Calculated properties

HfS₆SnW (space group P3m1) by M06-SX => theoretical bandgap energy 0.0 eV
SiV₂ (space group I4/mmm) by PBEsol+DMFT => theoretical bandgap energy 0.0 eV
Mg2RhAl3 (space group R-3m), at 5 GPa by HSE06 => theoretical bandgap energy 0.0 eV
γ-InSe (space group R3m), -2.4% biaxial strain in the (10-10) plane by HSE06+D3 => theoretical bandgap energy 1.2 eV [measured: unstrained InSe (γ, R3m): band gap = 1.25 eV (single crystal, 298 K, PL peak energy, exfoliated multilayer flake about 20 nm thick, photoluminescence)]